Within r2SCAN, the complex formed by B replacing Ga and Fe replacing Ga in Ga1 N1 (charge 0, C1 symmetry, local vibrational mode: the 7th highest of 7, in a phonon gap) (remark: its lab check passed, but had no case like this) is found to have a harmonic wavenumber of 449 cm-1 and a harmonic wavenumber (¹⁰B in place of ¹¹B at the defect's B) of 453 cm-1. Within PBEsol, the band of the O-H stretch of hydrogen-bonded OH bonded to Hf (one mode per cell) at the reacting site before the step O-Hf(C5H5)(OH)2* + H2O → O-Hf(OH)3* + CpH (earlier: HfCp(NMe2)3 binds at O-H and loses NMe2 as HNMe2, then H2O replaces the grafted group's NMe2 with OH, releasing HNMe2 (twice)) on α-cristobalite SiO2(101) with 4.9 single silanols per nm² (1.6 nm² cell) (remark: such values missed their lab check in r2SCAN+rVV10) is found to have a harmonic wavenumber of 3412 cm-1. Within r2SCAN+rVV10, a loss peak (mostly the O-H stretch of OH bonded to Ga and In; the higher in wavenumber of 2 such) in the infrared difference spectrum (after less before, reacting groups only, field normal to the surface, 20 cm-1 line width) of the step O-H* + O-AlCl2* → (O)2AlCl* + HCl (earlier: AlCl3 monomer binds at O-H and loses Cl as HCl) on amorphous InGaZnO₄ surface carrying 6.9 × 10¹⁴ OH/cm² (1.2 nm² cell) (remark: such values missed their lab check in r2SCAN+rVV10; one small patch, and a learned potential made the glass; other bonds also changed, which the equation doesn't show; the product may have lower forms) is found to have a harmonic wavenumber of 3773 cm-1. The band of the antisymmetric Ti-Cl stretch of Cl bonded to Ru and Ti (one mode per cell) at the reacting site after the step TiCl4 → TiCl3* + Cl* on clean (0001) surface of ruthenium (1.0 nm² cell) was studied in PBEsol (remark: such values missed their lab check in r2SCAN+rVV10; the product may have lower forms), where its harmonic wavenumber equals 346 cm-1. Within r2SCAN, the complex formed by S replacing O and a vacancy on the O sublattice in O1 Zn1 (charge 0, Cs symmetry, local vibrational mode: the 2nd highest of 3, in a phonon gap) (remark: its lab check passed, but had no case like this) is found to have a harmonic wavenumber of 346 cm-1 and a harmonic wavenumber (³⁴S in place of ³²S at the defect's S) of 339 cm-1. Within r2SCAN+rVV10, the band of the symmetric N-H stretch of weakly hydrogen-bonded NH2 bonded to Si (4 modes per cell) at the reacting site before the step N-H* + HfCl4 → N-HfCl3* + HCl on (0001) surface of β-Si₃N₄ bearing 6.0 NH₂ and 6.0 NH per square nanometer (1.5 nm² cell) (remark: such values missed their lab check in r2SCAN+rVV10) is found to have a harmonic wavenumber (intensity-weighted mean) of 3499 cm-1 and a harmonic wavenumber with D in place of H of 2529 cm-1. Within r2SCAN, the complex formed by Al replacing Y and Ge replacing Y in C-type Y₂O₃ (charge +1, C1 symmetry, local vibrational mode: the only one found about its light atoms, mostly of atoms other than the defect's Al) (remark: its lab check passed, but had no case like this; may lie within the host's longitudinal optical band) is found to have a harmonic wavenumber of 637 cm-1. Within PBEsol, the band of the torsion of CH3 bonded to C (one mode per cell) at the reacting site after the step Ru(dmbd)(CO)3 → Ru(dmbd)(CO)2* + CO* (dmbd = 2,3-dimethylbutadiene) on bare Mo(110) (1.1 nm² cell) (remark: such values missed their lab check in r2SCAN+rVV10; the product may have lower forms) is found to have a harmonic wavenumber of 308 cm-1. The complex formed by S replacing O and Sn replacing Hf in monoclinic HfO₂ (space group P2₁/c) (charge +4, at a 3-fold site of O, C1 symmetry, local vibrational mode: the highest of 2, mainly a stretch of O-S) was studied in r2SCAN (remark: its lab check passed, but had no case like this), where its harmonic wavenumber equals 983 cm-1, its harmonic wavenumber (³⁴S in place of ³²S at the defect's S) equals 974 cm-1 and its harmonic wavenumber (¹⁸O in place of ¹⁶O at an O 1.54 Å from the defect's S) equals 946 cm-1. Si on In's site next to interstitial O in bixbyite In2O3 (space group Ia-3) (charge +2, C1 symmetry, local vibrational mode: the 5th highest of 5, in a phonon gap) was studied in r2SCAN (remark: its lab check passed, but had no case like this; may lie within the host's longitudinal optical band), where its harmonic wavenumber equals 271 cm-1, its harmonic wavenumber (¹⁸O in place of ¹⁶O at the defect's O) equals 269 cm-1 and its harmonic wavenumber (³⁰Si in place of ²⁸Si at the defect's Si) equals 270 cm-1. Al on Ge's site next to P on Ge's site in diamond-cubic Ge (space group Fd-3m) (at the measured lattice, charge 0, C3v symmetry, local vibrational mode: the 3rd highest of 3, 2-fold degenerate) was studied in r2SCAN, where its harmonic wavenumber equals 334 cm-1 and its harmonic wavenumber (64-site cell, one k-point) equals 336 cm-1. The band of the symmetric Si-Cl stretch of Cl bonded to Si (mixed with the Ge-Si stretch of Si bonded to three Cl and Ge; one mode per cell) at the reacting site after the step SiCl2(g) + Cl* → SiCl3* (at a surface Ge atom next to Si) on Cl-capped (001) face of silicon with 2×1 periodicity (2.4 nm² cell) was studied in r2SCAN+rVV10 (remark: the product may have lower forms), where its harmonic wavenumber equals 509 cm-1. Within r2SCAN, the complex formed by As on the Ga site and Be replacing Ga in As1 Ga1 (charge 0, Cs symmetry, local vibrational mode: the 2nd highest of 3) is found to have a harmonic wavenumber of 477 cm-1 and a harmonic wavenumber (64-site cell, one k-point) of 490 cm-1. Within r2SCAN+rVV10, the band of the bend of CH bonded to two C and Rh (mixed with the C-C stretch of CH bonded to two C and Rh; the 4th highest in wavenumber of 6 such; one mode per cell) at the reacting site after the step RuCp2 → Ru(C5H5)* + C5H5* on bare Rh(111) (1.0 nm² cell) (remark: such values missed their lab check in r2SCAN+rVV10; the product may have lower forms) is found to have a harmonic wavenumber of 959 cm-1 and a harmonic wavenumber with D in place of H of 749 cm-1. Within HSE06 at r2SCAN's lattice, the complex formed by N replacing O and a vacancy on the La sublattice in hexagonal La₂O₃ (charge +2, at a 4-fold site of O, C1 symmetry, local vibrational mode: the highest of 3, mainly a stretch of O-N) (remark: its lab check passed, but had no case like this) is found to have a harmonic wavenumber of 1447 cm-1. Within r2SCAN+rVV10, a loss peak (mostly the symmetric C-H stretch of CH3 bonded to N) in the infrared difference spectrum (after less before, reacting groups only, field normal to the surface, 20 cm-1 line width) of the step SiMe3* → SiMe2* + Me* (earlier: SiMe3(NMe2) dissociates at its bond to NMe2) on clean (111) surface of aluminum (1.1 nm² cell) (remark: such values missed their lab check in r2SCAN+rVV10; the product may have lower forms) is found to have a harmonic wavenumber of 2962 cm-1. Na on Cd's site next to interstitial H in zinc-blende CdTe (space group F-43m) (charge 0, C3v symmetry, local vibrational mode: the 3rd highest of 4, 2-fold degenerate) was studied in HSE06 at r2SCAN's lattice, where its harmonic wavenumber (64-site cell, one k-point) equals 197 cm-1. The complex formed by interstitial O and interstitial O in monoclinic Ga₂O₃ (charge 0, at a 3-fold site of O, C1 but nearly Cs symmetry, local vibrational mode: the highest of 2, mainly a stretch of O-O) was studied in HSE06 at r2SCAN's lattice (remark: its lab check passed, but had no case like this), where its harmonic wavenumber (80-site cell, one k-point) equals 1077 cm-1. Within r2SCAN+rVV10, the band of the bend of OH bonded to two Al (one mode per cell) at the reacting site before the step O-MoCl4* + H2O → O-MoCl3(OH)* + HCl (earlier: MoCl5 binds at O-H and loses Cl as HCl) on (0001)-oriented α-Al₂O₃ with a hydroxylated surface (15.3 bridging OH sites/nm²) (1.4 nm² cell) (remark: such values missed their lab check in r2SCAN+rVV10) is found to have a harmonic wavenumber of 880 cm-1 and a harmonic wavenumber with D in place of H of 706 cm-1. Within PBEsol at r2SCAN's lattice, N replacing O in baddeleyite (ZrO₂) (charge +2, at a 3-fold site of O, C1 symmetry, local vibrational mode: the only one, mainly a stretch of O-N) (remark: its lab check passed, but had no case like this) is found to have a harmonic wavenumber of 1013 cm-1. The band of the rock of CH3 bonded to Si and W (mixed with the rock of CH3 bonded to Si; the higher in wavenumber of 2 such; one mode per cell) at the reacting site after the step SiMe3(NMe2) → SiMe3* + NMe2* on bare W(110) (1.1 nm² cell) was studied in r2SCAN+rVV10 (remark: such values missed their lab check in r2SCAN+rVV10; the product may have lower forms), where its harmonic wavenumber equals 845 cm-1 and its harmonic wavenumber with D in place of H equals 682 cm-1. Within rev-vdW-DF2, the band of the symmetric N-C stretch of CH3 bonded to N (one mode per cell) at the reacting site after the step SiMe3(NMe2) → SiMe3* + NMe2* on bare Cu(111) (0.9 nm² cell) (remark: such values missed their lab check in r2SCAN+rVV10; the product may have lower forms) is found to have a harmonic wavenumber of 898 cm-1. Within r2SCAN+rVV10, the band of the C-H stretch of CH bonded to three C (5 modes per cell) at the reacting site before the step C-H* + Hf(NMe2)4 → C-Hf(NMe2)3* + HNMe2 on H/diamond(111) (one H on each outermost C) (0.9 nm² cell) is found to have a harmonic wavenumber (intensity-weighted mean) of 2929 cm-1, an anharmonic wavenumber (Morse estimate) of 2793 cm-1 and a harmonic wavenumber with D in place of H of 2154 cm-1.